Computed values

## bixbyite In2O3 (space group Ia-3), interstitial O next to interstitial O, charge +1, spin 1/2, about C1 symmetry, nucleus: O with 1 O at 1.46 Å and 2 In at 2.08 to 2.24 Å, part of the defect, 2.64 Å from the atom with the most spin
r²SCAN on HSE06 geometries results
remark: in a test radical the isotropic part was over 25% off the all-electron value
¹⁷O Fermi contact term: -5.18 MHz
electron–nuclear dipolar coupling constant T for ¹⁷O (A∥ = A_iso + 2T): -10.6 MHz

## In-Zn-O in the amorphous phase (In:Zn at. ratio 1:1), In atom (bonded to 6 O; to 5 O without the defect; 3.55 Å from the defect) at an O vacancy holding one H (charge +1; as H on metal; the missing O was bonded to 4 In; nearest metals In at 2.1 Å, In at 2.1 Å, In at 2.4 Å, In at 2.5 Å and In at 3.6 Å)
LAK on r²SCAN geometries results
remark: such values missed their lab check, which had only other elements; a learned potential made the glass
¹¹⁵In NQCC (C_Q): 168 MHz

## rhenium (Re) (space group P63/mmc), Zn solute atom at an Re lattice site near the I2 SF on (0001)
r²SCAN results
remark: this method missed its lab check; the reference site may not be converged
change in fault energy per 1% of sites, estimated for a dilute random solid solution: 10.3 mJ/m²

## Si(001)-(2×1):Cl surface, band of the antisymmetric Si-Cl stretch of Cl bonded to Si (2 modes per cell) at the reacting site after the step SiCl2(g) + Cl* → SiCl3* (at a surface Si atom), 2.4 nm² cell
rev-vdW-DF2 results
remark: the product may have lower forms
d_avg of the bonds involved in the stretching mode: 2.049 Å

## surface of amorphous Al2O3, initially clean, with HF adsorbed at an areal density of 7.2 nm⁻², removal of one surface atom as AlF3(g), 1.11 nm² cell
rev-vdW-DF2//r²SCAN+rVV10 results
remark: not checked against measurements; a rebuilt layer, which a real surface needn't reach; an upper bound; one patch of a glass that a learned potential made
energy required for removal at the least strongly held site found, any ligands being taken from the surface: 3.94 eV

## Ge-terminated Si(001)-(2×1), clean apart from the reaction site, with Ge as the top atomic layer, reaction SiH2CH3* → SiH2* + CH3* (decomposition of an adsorbed fragment; the group's CH3 moves to a surface Ge atom that is two bonds from its site, and its Si atom bonds to a surface Ge atom that is two bonds from its site) at the two atoms of one dimer (Ge-SiH2CH3 and Ge-H), 2.36 nm² cell
r²SCAN+rVV10 results
remark: a state with two lone dangling bonds may have a lower, spin-polarized form
ZPE contribution to the reaction energy ΔE: -0.01 eV

## HfZrO4 (space group Pc), Sb on Hf's site, an ordered alloy, in its lowest form at each charge
r²SCAN results
remark: not checked against measurements
relaxation volume for q = -1, EF at the VBM: 9.7 Å3
V_rel (q = -1, EF = CBM): 7.6 Å3
formation energy shift per percent of tensile biaxial (001) strain, q = -1, at EF = EV: -201 meV/%
∂E_form/∂ε for [100] uniaxial loading with free lateral relaxation, tensile strain positive, charge -1, Fermi energy at the VBM: -49 meV/%

## an isolated pair of neutral Xe and Ir atoms, lowest electronic state found, spin-unrestricted
scalar-relativistic r²SCAN results
total spin squared ⟨S²⟩ at an interatomic distance of 0.9 Å: 0.75
total spin squared ⟨S²⟩ at an interatomic distance of 1 Å: 0.75
total spin squared ⟨S²⟩ at an interatomic distance of 1.1 Å: 0.75
total spin squared ⟨S²⟩ at an interatomic distance of 1.2 Å: 0.75
total spin squared ⟨S²⟩ at an interatomic distance of 1.3 Å: 0.75
total spin squared ⟨S²⟩ at an interatomic distance of 1.4 Å: 0.76